At the RPBE level, N diffusion along the Σ3 (111)[1-10] symmetric tilt grain boundary in fcc Ir (remark: the same calculation in r2SCAN missed its lab check) shows an energy of the substitutional N above the most stable state of N there of 0.70 eV and an energy of the interstitial N above the most stable state of N there of 0.00 eV. According to RPBE, N diffusion along the (20-21)[1-210] symmetric tilt grain boundary in hcp Ru (remark: the same calculation in r2SCAN missed its lab check) has an energy of the substitutional N above the most stable state of N there of 1.43 eV and an energy of the interstitial N above the most stable state of N there of 0.00 eV.